DFT results

At the r2SCAN level, a defect pair of C incorporated on the Si sublattice and Zr incorporated on the Si sublattice in low quartz (silica) (charge 0, C1 symmetry, local vibrational mode: the 5th highest of 5, mostly of atoms other than the defect's C, in a phonon gap) (remark: the structure may be metastable in r2SCAN; may lie within the host's longitudinal optical band) shows a mode kinetic energy fraction on O at 1.36 Å from the defect's C of 0.03.
According to r2SCAN, a defect pair of Au on a lattice site and N on a lattice site in diamond cubic silicon in Fd3̄m, cubic (charge +1, Cs symmetry, local vibrational mode: the 2nd highest of 2) has a fractional contribution of the defect's nitrogen atom to the kinetic energy of the mode of 0.78, a fraction of the mode's kinetic energy on a Si atom 1.86 Å from the defect's N atom (largest fraction among 3 such atoms) of 0.11, a fraction of the mode's kinetic energy on a Si atom 1.86 Å from the defect's N atom (2nd largest fraction among 3 such atoms) of 0.04, a squared amplitude of the normalised mass-weighted eigenvector on a Si atom 1.86 Å from the defect N, 3rd largest of 3 such values of 0.04 and a vibration angle of the defect's N atom from a ⟨111⟩ direction of 20 deg.
According to r2SCAN, a defect pair of S incorporated on the O sublattice and a H interstitial in monoclinic hafnium oxide in P2₁/c, monoclinic (charge +3, at a 3-fold site of O, C1 symmetry, local vibrational mode: the 2nd highest of 2, a bend or wag of H across its bond to O) has a fractional contribution of the defect's hydrogen atom to the kinetic energy of the mode of 0.88 and a mode kinetic energy fraction on O at 0.98 Å from the defect's H of 0.06.
According to r2SCAN, a defect pair of B incorporated on the Si sublattice and F incorporated on the C sublattice in 4H-silicon carbide (4H polytype, charge 0, Cs symmetry, local vibrational mode: the 2nd highest of 2, mainly a stretch of Si-F, in a phonon gap) has a fractional contribution to the mode kinetic energy from a C atom in the neighbourhood of the defect of 0.27, a fractional contribution of the defect's fluorine atom to the kinetic energy of the mode of 0.18, a kinetic energy fraction of the mode localized on a Si neighbor at 1.64 Å from the defect F of 0.12, a greater of the fractional contributions to the mode kinetic energy from the 2 C neighbours 1.64 Å away from the B of the defect of 0.05, a mode KE fraction on one C at 1.64 Å from defect B (lower of 2 values) of 0.05 and a kinetic energy fraction of the mode localized on a C neighbor at 1.66 Å from the defect B of 0.04.
At the r2SCAN level, a defect pair of a N interstitial and a N interstitial in wurtzite gallium nitride in P6₃mc, hexagonal (charge +2, Cs symmetry, local vibrational mode: the highest of 8 found about its light atoms, shared by the defect's N and N) (remark: the defect has a further local mode, which wasn't calculated) shows a fraction of the mode's kinetic energy on the other of the two defect N atoms of 0.57, a proportion of the vibrational mode's kinetic energy carried by one atom of the defect's nitrogen pair of 0.38, a squared amplitude of the normalized mass-weighted eigenvector on one N atom at a distance of 1.34 Å from the defect N of 0.05 and an angle between the c axis and the displacement of the other of the two N atoms in the defect of 18 deg.
According to r2SCAN, a defect pair of C incorporated on the N sublattice and a vacancy on the N sublattice in β-silicon nitride (charge +2, C1 but nearly Cs symmetry, local vibrational mode: the only one, mainly a stretch of Si-C) (remark: the structure may be metastable in r2SCAN) has a fractional contribution of the defect's carbon atom to the kinetic energy of the mode of 0.71, a kinetic energy fraction of the mode localized on a Si neighbor at 1.68 Å from the defect C of 0.19 and a tilt of the defect C atom's oscillation direction away from the c-axis of 90 deg.